amorphous Ta2O5 with 4.7 OH per 100 Å² of surface, inhibitor layer of acetylacetone (enol) (bound by Hacac + OH* → C5H7O2* + H2O), 1.27 nm² surface unit cell by r2SCAN+rVV10 (remark: this method missed its lab check on layers' densities and losses; one patch of a glass that a learned potential made; the slab has a lower form) → reaction energy per newly adsorbed molecule as the surface density rises from 0 to 0.8 molecules/nm² -0.85 eV, reaction energy per newly adsorbed molecule as the surface density rises from 0.8 to 1.6 molecules/nm² -0.59 eV, reaction energy per newly adsorbed molecule as the surface density rises from 1.6 to 2.4 molecules/nm² -0.17 eV, reaction energy per newly adsorbed molecule as the surface density rises from 2.4 to 3.1 molecules/nm² 0.07 eV, reaction energy per newly adsorbed molecule as the surface density rises from 3.1 to 3.9 molecules/nm² 0.45 eV
a free-standing (111) film of 5 cation layers cut from polar orthorhombic (Pca21) ZrO2, polar axis c, with 1 × (Cl⁻ added on the positive face and H⁺ added on the negative face) per 46 Å² cell by PBEsol on r2SCAN+rVV10 geometries (remark: not checked against measurements; sensitive to the arrangement of H) → electron potential energy in vacuum outside the positive polar surface minus that outside the negative one 1.21 eV
CoCp2 adsorbed on Co/Si-terminated CoSi(100) by r2SCAN+rVV10//rev-vdW-DF2 (remark: the same calculation in rev-vdW-DF2 missed its lab check on binding energies; the energy of spin polarization is rev-vdW-DF2's; the slab's lower magnetic state isn't used) → Gibbs adsorption energy within the harmonic approximation at 200 °C and 10 Pa 0.10 eV, Gibbs adsorption energy within the harmonic approximation at 300 °C and 10 Pa 0.38 eV, Gibbs adsorption energy within the harmonic approximation at 400 °C and 10 Pa 0.66 eV
RuAl (Pm-3m), (3 -1 1) face, unreconstructed, vicinal to Al-ended (100), lowest-energy edge termination in PBEsol at midway chemical potentials, whose least coordinated atom is Al with 6 neighbours, stoichiometric by RPBE on rescaled PBEsol geometries (remark: not checked against measurements) → vacuum work function 3.99 eV
amorphous In-Ga-Zn oxide (In:Ga:Zn = 2:1:2), O atom (of a hydroxyl; neighbours In at 2.08 Å (which has 4 O), In at 2.15 Å (6 O); H at 0.985 Å; 0.98 Å from the defect) at interstitial H (charge +1; as a hydroxyl; nearest metals Ga at 2.4 Å, In at 2.4 Å, In at 2.7 Å, Zn at 2.8 Å and Zn at 3.0 Å), 1 eV broadening, energy scale calibrated to ZnO's measured peak by LAK with a full core hole on r2SCAN geometries (remark: not checked against measurements; a learned potential made the glass) → maximum cross-section σ_max of the 1st of 3 O K-edge absorption peaks 0.84 Mb, X-ray absorption cross-section σ at the 2nd of 3 O K-edge peaks 1.16 Mb, O K-edge XANES peak cross-section (peak 3 of 3) 0.35 Mb
HfO2 (P42/nmc), Ru replacing Hf (Ru(Hf)) by HSE06 (remark: this charge state isn't settled) → minimum Ru–O interatomic distance in charge state -4 2.04 angstrom, distance of the Ru atom from the lattice site, charge -4 1.30 angstrom
amorphous InGaZnO4 with 6.9×10¹⁴ OH/cm², reaction O-H* + O-AlCl2* → (O)2AlCl* + HCl (later ligand exchange; following O-H* + AlCl3 → O-AlCl2* + HCl; the grafted Al is bonded to one O and one OH of the surface), surface cell area 1.16 nm² by r2SCAN+rVV10 (remark: may be largely strain; one patch of a glass that a learned potential made; other bonds change too) → Al-O bond length of the newly formed bond in the product 1.80 angstrom
gaseous Sn(NMe2)4, name: tetrakis(dimethylamido)tin (TDMASn) by ωB97M-V without VV10//ωB97X-D3(BJ) → dipole moment μ 0.00 D
Ir(111) slab with a p(2×2) array of O adatoms in threefold fcc positions (¼ monolayer), C atom (in C2H5; bonded to 3 H and C; one of 2 alike) of reacted GaEt3 (split into C2H5Ga (on Ir and O), C2H5 (on O) and C2H5 (on Ir)), surface coverage 0.98 nm⁻² by r2SCAN+rVV10 (remark: other products may be lower) → shortest C-H bond distance 1.09 angstrom, longest C–H bond length 1.10 angstrom, r(C-C) 1.51 angstrom, z coordinate relative to the highest non-hydrogen atom of the slab without adsorbate 1.9 angstrom
4H-SiC, B replacing C (B(C)), 4H polytype, quasicubic carbon site, -1 charge state, defect density 1 × 10²⁰ cm⁻³, without phonon-electron scattering by PBEsol (partly with r2SCAN force constants) + T-matrix and Boltzmann transport (remark: the same calculation in r2SCAN missed its lab check on dopants that give free carriers; the defect's scattering is probably a little low; the change in the bonds probably reaches beyond the atoms calculated) → mean phonon-defect scattering rate at 2 THz (force-constant perturbation only) 0.016 ns⁻¹, mean phonon-defect scattering rate at 3 THz (force-constant perturbation only) 0.079 ns⁻¹, mean phonon-defect scattering rate at 4 THz (force-constant perturbation only) 0.26 ns⁻¹, mean phonon-defect scattering rate at 6 THz (force-constant perturbation only) 1.8 ns⁻¹, mean phonon-defect scattering rate at 8 THz (force-constant perturbation only) 15 ns⁻¹, mean phonon-defect scattering rate at 12 THz (force-constant perturbation only) 19 ns⁻¹
oxidation of the Si-Si bond in the silicon cluster model Si(SiH3)2(OH)-SiH3 by H2O2 in aqueous solution, 3 more waters included explicitly, 1 mol dm⁻³ etchant, oxidation proceeds stepwise by ωB97M-V/SMD//B3LYP-D4 (remark: this method missed its lab check) → gas-phase electronic contribution to ΔG‡ at 25 °C 21.2 kJ/mol, implicit solvation term in ΔG‡ (25 °C) 22.1 kJ/mol, zero-point correction to the Gibbs free energy barrier at 25 °C 0.9 kJ/mol, thermal enthalpy correction to ΔG‡ (excluding ZPE) at 25 °C -4.7 kJ/mol, entropic barrier −TΔS‡ at 25 °C 63.8 kJ/mol
gas-phase dissociative ionization e⁻ + AlCl2(OEt) → AlCl(OEt) + Cl⁺ + 2 e⁻ by r2SCAN-D4//ωB97X-D3(BJ) (remark: not checked against measurements) → thermochemical reaction threshold ΔE(0 K) 17.98 eV
fluorinated bixbyite In2O3(111) with 3.4 F/nm², reaction In(Me2amd)* + F* + H(Me2amd)(g) → In(Me2amd)2* + HF(g) (Me2amd = N,N'-dimethylacetamidinate) at a top In atom (originally bonded to 3 O and 3 F), surface unit cell of 1.78 nm² by RPBE//r2SCAN+rVV10 (remark: not checked against measurements; a state may be metastable) → reaction energy of ligand uptake 1.99 eV
reaction MoH2Cp2* + H* → MoHCp2* + H2* on Si-terminated Mo3Si(110) by r2SCAN+rVV10//rev-vdW-DF2 (remark: this method puts whole depositions too far uphill) → reaction energy E_rxn, non-interacting separate adsorbates -0.38 eV
amorphous In-Ga oxide (In:Ga = 1:1), O atom (bonded to 2 In and 1 Ga at 1.83 to 2.15 Å), defect-free, quenched sample 3 by LAK on r2SCAN geometries (remark: such values missed their lab check; a learned potential made the glass) → C_Q(¹⁷O) 4.30 MHz
regular O atom near the a-SiO2/a-InGaZnO4 interface (model 2), 2.1 Å into the amorphous InGaZnO4 from interface 2, total charge +1, reaction: O-H → H on another O, sought towards the channel's middle by r2SCAN (remark: one path at one site in one model; an end point may not be fully relaxed; not checked against measurements) → E_a,rev 1.58 eV
amorphous Al2O3 with 7.2 OH per 100 Å² of surface, reaction MoOF4 → MoOF3* + F* (with one of the surface's OH pulled off it and onto the Mo), 1.11 nm² surface unit cell by ωB97M-V//r2SCAN+rVV10 (remark: not checked against measurements; one patch of a glass that a learned potential made; the slab has a lower form) → reaction energy with the products still adsorbed, referenced to the separated reactants -2.08 eV
Si–Si bond scission in Si(OH)3-SiH3 (Si cluster model) by aqueous F⁻ in the presence of NH4⁺, explicit solvation by 3 extra waters, 1 molar etchant in preassociated form, associative channel, distinct from the lowest channel identified by LC-ωPBE-D3(BJ)/SMD//B3LYP-D4 (remark: this method missed its lab check) → Gibbs free energy of activation ΔG‡ at 25 °C for the greatest climb from the reactants or any previously reached minimum 79.8 kJ/mol
one Ne atom on free-standing monolayer 1H-MoS2 with O in place of one S of the upper face, in its physisorption well on the upper side by HSE06-D3(BJ) on r2SCAN+rVV10 geometries → computed E_LUMO − E_HOMO at Γ (81 sheet atoms per periodic cell) 2.12 eV
EtCOOH adsorbed on bare Co(0001), coverage 1.19 × 10¹⁴ cm⁻², molecular state by rev-vdW-DF2 (remark: the same calculation in r2SCAN+rVV10 missed its lab check) → ΔE_ads (negative means binding) -0.78 eV
ordinary Hf–O bond in the vicinity of the interface of amorphous HfO2 on amorphous SiO2, 2.1 Å into the amorphous HfO2 from interface 1, total charge 0, reaction: among the atoms of Hf-O + H2O, a step that breaks Hf-O, Hf-O, Hf-O and O-H and forms Hf-O, Hf-O, Hf-O, Hf-O, Hf-O and O-H by HSE06 + transition-state theory with a kT/h prefactor (remark: one path at one site in one model; a more direct path may be much lower; not checked against measurements) → log10 of the ZPE-corrected forward rate constant in s⁻¹ at 125 °C -14.8, log10 of the ZPE-corrected forward rate constant in s⁻¹ at 400 °C -3.3, log10 of the ZPE-corrected reverse rate constant in s⁻¹ at 125 °C 4.3, log10 of the ZPE-corrected reverse rate constant in s⁻¹ at 400 °C 8.0
HF/NbSi2(10-12) (Si-terminated) by RPBE//rev-vdW-DF2 (remark: the same calculation in rev-vdW-DF2 missed its lab check on binding energies) → Gibbs adsorption energy within the harmonic approximation at 200 °C and 10 Pa 0.87 eV, Gibbs adsorption energy within the harmonic approximation at 300 °C and 10 Pa 1.06 eV, Gibbs adsorption energy within the harmonic approximation at 400 °C and 10 Pa 1.25 eV
MgAl2 (I41/amd), (101) top surface, current in that plane and perpendicular to [010], single crystal with fully diffuse surfaces by r2SCAN + a Boltzmann size-effect model (remark: not checked against measurements; its bulk resistivity comes from a calculation that missed its lab check) → electrical resistivity at T = 295 K for a square cross-section interconnect line with 5 nm width 24.7 uOhm cm, electrical resistivity at T = 295 K for a square cross-section interconnect line with 10 nm width 15.4 uOhm cm, electrical resistivity at T = 295 K for a square cross-section interconnect line with 20 nm width 10.7 uOhm cm
amorphous In-Ga-Zn oxide (In:Ga:Zn = 3:1:1), H atom (neighbours In at 1.91 Å (which has 5 O), Ga at 1.95 Å (4 O); nearest O at 1.99 and 2.27 Å) at interstitial H (charge 0; as H on metal; nearest metals In at 1.9 Å, Ga at 2.0 Å, Zn at 2.4 Å, In at 3.5 Å and Zn at 3.6 Å) by LAK on r2SCAN geometries (remark: a learned potential made the glass; the structure isn't a minimum in HSE06; this form is never the stable one in HSE06) → atomic s spin population ρ_s in the PAW sphere 0.167 electrons